First-principles data

Sc4Ni5Mg10O21 [C2/m, no. 12]; a calculation of effective masses (r²SCAN on HSE06's structure, without spin-orbit coupling); smallest principal value of the conduction-band effective mass tensor: 37.77 mₑ; DOS effective mass of electrons m_de: 18.06 mₑ; CB to CB+1 separation ΔE at the CBM k-point: 0.04 eV; minimum energy separation to the next conduction band for states near the CBM: 0.00 eV; magnitude of the exchange splitting of the conduction band edge: 0.00 eV; avg. m_h*: 35.64 mₑ
TaW2Os [P4/nmm]; revTPSS; E_f: 0.0 eV atom⁻¹
Mg5Tl2In12Si5Sb2As2P20 [C2]; G₀W₀@r²SCAN (with r²SCAN's spin-orbit coupling added); calculated lowest direct energy gap at the G0W0 level including spin–orbit interaction: 1.23 eV; calculated G₀W₀+SOC gap difference E_g(direct) − E_g(fundamental): 0.03 eV
Li6TlSn8Br24 [P-1]; HSEsol; E_f: -1.0 eV atom⁻¹